Calculated properties

LDA predicts that a (001)-oriented surface of TaV2N (tantalum vanadium nitride) (C2/m) (5.6 Å thin film) (remark: doubtful: it includes the strain energy of another functional's geometry) has a surface energy per unit area of 3.91 J m-2.
HSE06 gives the (110) surface of Rb2VF2Cl4 (C2/m) (11.2 Å film) a surface energy per unit area of 0.06 J m-2.
PET-OMAD-S (machine-learned potential) predicts that the (001) surface of TaRh2 (Pnma) (4.1 Å film) has a surface energy per unit area of 2.46 J m-2.
PBEsol predicts that the (110) surface of MnCo2Ga3 (P4/mmm) (7.8 Å film) has a surface energy per unit area of 1.79 J m-2.